With PET-OMat-S (machine-learned potential), we obtain for monoclinic MgLi2SiSe2S2 [C2, no. 5] a shear modulus (Hill average) of 18.75 GPa, a Young's modulus (Hill average) of 48.59 GPa, a highest zone-centre vibration of the computed cell of 494.9 cm⁻¹, an energy of mixing from MgLi2SiS4 and MgLi2SiSe4 in the I-42m structure of 2.587 meV/atom, a Poisson's ratio (Hill average) of 0.296 and a longitudinal speed of sound in a polycrystal of 4.878 km/s.